Calculated properties

Task: estimate the r2SCAN+rVV10 result for a 4-atom Ir cluster on α-cristobalite SiO2(101) with 4.9 single silanols per nm² (unreacted with the surface) (remark: this method missed its lab check; may include a change of the surface itself; rests on an intact structure that is metastable against reacting with the surface; the flat form isn't level).
Answer: energy of the heaped or upright form less the flat-lying form -0.23 eV

Q: What does r2SCAN+rVV10 give for a 2-atom Ni cluster on TiN(111), with a full layer of O in the places of the next N (unreacted with the surface) (remark: this method missed its lab check; rests on an intact structure that is metastable against reacting with the surface; an idealized termination)?
A: The energy of the heaped or upright form less the flat-lying form is 0.51 eV.